Simulation summary

Task: estimate the RPBE ΔSCF on r2SCAN+rVV10 geometries result for a C atom (bonded to N and 2 C, and to Rh of the surface; one of 2 alike) of intact adsorbed benzotriazole on pristine rhodium (111) substrate (areal coverage of 1.01 per square nanometer) (remark: not checked against measurements).
Answer: core-level C 1s binding-energy shift (relative to C bonded to N and 2 C in gaseous benzotriazole, 1.38, 1.40 and 1.41 Å from its heavy neighbours, after adding the adsorbate-free surface's work function) -0.75 eV

Q: What does rev-vdW-DF2//r2SCAN+rVV10 give for the etch reaction NiCl2(s) + 2 H2(g) → NiH2(g) + 2 HCl(g) of periodic bulk crystal of NiCl$_{2}$ (R-3m) (remark: only r2SCAN+rVV10 has a lab check's verdict; another spin state is close in energy)?
A: The overall reaction energy per atom removed is 5.07 eV.

Task: estimate the ωB97X-D3(BJ) result for the reactant complex of the gas-phase abstraction TaH3Cp2 + H → TaH2Cp2 + H2 (doublet).
Answer: entropy at 298 K and 1 bar relative to the separated reactants -63.7 J/(mol K), total Hirshfeld charge on the first reactant's atoms -0.02 e and net spin population on the first reactant's atoms 0.04

Q: What does r2SCAN with semicore states give for an In atom (bonded to 5 O at 2.11 to 2.38 Å) in amorphous In-Ga-Zn oxide (In:Ga:Zn = 2:1:2) (defect-free, quenched sample 4) (remark: such values missed their lab check, which had only other elements; a learned potential made the glass)?
A: The quadrupole coupling C_Q of ¹¹⁵In is -231 MHz.

Task: estimate the HISS result for Te on O's site in monoclinic ZrO2 (P21/c) (on the O site with 4 Zr neighbours at a mean 2.21 Å, net spin 0 μB at charge +6 and 1 μB at charge +5) (remark: it has rearranged away from the named sites; one charge is never the lowest (negative U); an unsure charge correction; such values missed their lab check).
Answer: vertical emission energy if radiative (electron capture at charge +6) 1.56 eV and vertical photoionization energy (electron release from charge +5) 5.91 eV

Q: What does rev-vdW-DF2 give for the band of the rock of CH2 bonded to C and Si (mixed with the rock of CH2 bonded to two C; one mode per cell) at the reacting site after the step Si-H* + Si(nPr)Cl3 → Si-Si(nPr)Cl2* + HCl on Si(100)-(2×1), with one H on each dimer atom (1.2 nm² cell) (remark: not checked against measurements; the product may have lower forms)?
A: The infrared intensity (per cell, field normal to the surface) is 11 km/mol.

Task: estimate the scalar-relativistic r2SCAN result for an isolated pair of neutral He and Pd atoms (lowest electronic state found, positive if the Pd end is positive).
Answer: dipole moment (0.7 Å apart) 1.97 D, dipole moment (0.8 Å apart) 1.98 D, dipole moment (0.9 Å apart) 1.95 D, dipole moment (1 Å apart) 1.86 D, dipole moment (1.1 Å apart) 1.68 D and dipole moment (1.2 Å apart) 1.44 D

Q: What does B3LYP-D4/C-PCM give for the third intermediate in the aqueous cleavage of the Si-N bond of Si(NHSiH3)2F-NHSiH3 (a cluster model of silicon nitride) by F⁻ (3 further explicit waters, etchant at 1 mol/L, associative path; at this point: adduct)?
A: The Si-N distance (bond to the leaving group) is 1.812 Å, the Si-O distance (new bond) is 1.774 Å and the angle between the new bond and the bond to the leaving group is 89 degrees.

Task: estimate the r2SCAN result for defect complex of an oxygen vacancy and an added fluorine atom near the a-HfO$_{2}$/a-InGaZnO$_{4}$ heterointerface (6.3 Å deep in a-InGaZnO$_{4}$, measured from interface 1) (remark: one site in one model; a nearby site is lower; a lower state of another sort isn't counted; a lower structure may be missing; not checked against measurements).
Answer: binding energy (positive if bound) relative to a free F atom (Fermi level at the VBM of amorphous InGaZnO4) 3.81 eV, binding energy (positive if bound) relative to a free F atom (Fermi level at mid-gap of amorphous InGaZnO4) 4.57 eV and binding energy (positive if bound) relative to a free F atom (Fermi level at the CBM of amorphous InGaZnO4) 5.32 eV

Q: What does HSE06 give for interstitial O near the interface of amorphous Al2O3 on amorphous InGa3Zn2O8 (2.9 Å into the amorphous Al2O3 from interface 2, bonded to 2 O at charge +2, bonded to 3 Al at charge -2) (remark: one site in one model; this method missed its lab check)?
A: The effective correlation energy U (charge +1) is 1.32 eV, the effective correlation energy U (charge 0) is 0.77 eV and the effective correlation energy U (charge -1) is -0.18 eV.

Task: estimate the r2SCAN-D4//ωB97X-D3(BJ) result for Cl⁻ production by DEA to gas-phase SiClBr with SiBr as the neutral fragment (remark: not checked against measurements).
Answer: thermochemical threshold energy at 0 K 0.81 eV

Task: estimate the PBE0-D3(BJ)//ωB97X-D3(BJ) result for the gas-phase dissociative electron attachment e⁻ + Pt(CO)3(NH3) → Pt(CO)2(NH3)⁻ (as loosely held pieces) + CO (remark: not checked against measurements).
Answer: thermochemical threshold energy at 0 K 0.05 eV